r2SCAN gives Rh7Y in Fm-3m a nearest neighbours (Rh–Rh) of 2.75 Å and a nearest neighbours (Y–Rh) of 2.75 Å.

r2SCAN predicts that CuF6LiRu in Pc has a nearest neighbours (Ru–F) of 1.94 Å, a nearest neighbours (Li–F) of 1.95 Å and a nearest neighbours (Cu–F) of 1.96 Å.

r2SCAN gives GeLi2O6Te in R3 a nearest neighbours (Ge–O) of 1.88 Å, a nearest neighbours (Te–O) of 1.92 Å and a nearest neighbours (Li–O) of 2.01 Å.

r2SCAN predicts that K3CePa2O9 in P-3m1 has a nearest neighbours (Pa–O) of 2.13 Å, a nearest neighbours (Ce–O) of 2.23 Å and a nearest neighbours (K–O) of 3.07 Å.

r2SCAN gives Ta4Mo2Ga3C3 in C2/c a nearest neighbours (Mo–C) of 2.15 Å, a nearest neighbours (Ta–C) of 2.16 Å and a nearest neighbours (Mo–Ga) of 2.73 Å.

r2SCAN predicts that CaP2O6 in Cc has a nearest neighbours (P–O) of 1.48 Å and a nearest neighbours (Ca–O) of 2.29 Å.

r²SCAN+rVV10 predicts that Ag2Br8KRu in P-1 has a nearest neighbours (Ru–Br) of 2.47 Å, a nearest neighbours (Ag–Br) of 2.60 Å and a nearest neighbours (K–Br) of 3.18 Å.

r2SCAN gives Al3NiPtRhZr3 in P-6 a nearest neighbours (Ni–Al) of 2.46 Å, a nearest neighbours (Pt–Al) of 2.74 Å and a nearest neighbours (Zr–Rh) of 2.74 Å.